Computed values

With r2SCAN on HSE06 geometries, we obtain for the (Sc(Hf)–Ti(Hf)) defect complex in HfZrO₄ (Pc) (polar orthorhombic phase, Hf and Zr in alternate (001) planes, charge 0, spin 1/2, about C1 symmetry, nucleus: Zr with 7 O at 2.03 to 2.26 Å, 3.16 Å from the atom with the most spin) (remark: hardly checked against measurements for such a metal; a lower, rearranged state exists; the isotropic part is numerically unsure by about 3 MHz; the isotropic part lacks core polarization; in a test radical the isotropic part was over 25% off the all-electron value) an a_iso(⁹¹Zr) of 1.07 MHz. With r2SCAN on HSE06 geometries, we obtain for Sr(Zr) in m-ZrO₂ (charge -1, spin 1/2, about C1 symmetry, nucleus: Zr with 7 O at 2.05 to 2.26 Å, 6.83 Å from the atom with the most spin) (remark: this charge is never the stable one; the isotropic part is numerically unsure by about 3 MHz; the isotropic part lacks core polarization; in a test radical the isotropic part was over 25% off the all-electron value) an a_iso(⁹¹Zr) of -1.94 MHz. With DFT-HSE06, we obtain for the (Zr(Hf)–Cuᵢ) defect complex in monoclinic HfO₂ (P2₁/c) (charge 0, spin 1/2, about C1 symmetry, nucleus: Zr with 7 O at 2.10 to 2.32 Å and 1 Cu at 2.55 Å, part of the defect and with the most spin) (remark: hardly checked against measurements for such a metal; this charge is never the stable one; much of the isotropic part may be the PAW potential's error; the isotropic part is numerically unsure by about 3 MHz; the orbital term is left out, and may be large; the isotropic part lacks core polarization) an a_iso(⁹¹Zr) of 9.13 MHz.